Computed values

Crystal & System & Functional & Remark & Gibbs free energy of the reactant complex relative to the separated reactants at 25 °C [kJ/mol] & Gibbs free energy change at 25 °C from the separated reactants to transition state 1 (Al-O bond-forming step) [kJ/mol] & Gibbs free energy of the intermediate (bond intact, new non-water ligand on the metal) relative to the separated reactants at 25 °C [kJ/mol] & Gibbs free energy change ΔG on going from the separated reactants to the second TS (Al–N scission) at 25 °C [kJ/mol] & ΔG of the product complex vs. separated reactants (25 °C) [kJ/mol] \\
\hline
aqueous Al-N bond-breaking reaction between H$_3$PO$_4$ and the [Al(OH)$_3$-NH$_2$]⁻ cluster model of AlN in caustic solution & 3 additional explicit H₂O, etchant at 1 mol L⁻¹, path starting with binding of the new group at the metal center & r2SCAN-D4/SMD//B3LYP-D4 & this method missed its lab check; includes the metal's uptake of water; the metal may hold too few waters & -103.4 & -92.5 & -126.3 & -102.3 & -147.2 \\